Simulation summary

compound	case	theory	remark	net spin polarization N↑ − N↓ in charge state 0 [μ_B]	nearest-neighbor distance of the H atom, to O, charge state 0 [angstrom]	partial charge of the hydrogen atom from intrinsic atomic orbitals, charge state 0 [e]	maximum Hirshfeld spin moment on a single atom (C), charge state 0 [μ_B]
interstitial hydrogen near the interfaces of SiO2 on the polar basal faces of 4H-SiC	2.0 Å into the amorphous SiO2 from interface 2, the C face, (000-1), of 4H-SiC against SiO2, bonded to 1 O at charge +1, bonded to 1 C at charge -1	HSE06	one site in one model; the H stays a proton, with its electrons on the stack's own atoms	1	0.976	0.39	0.59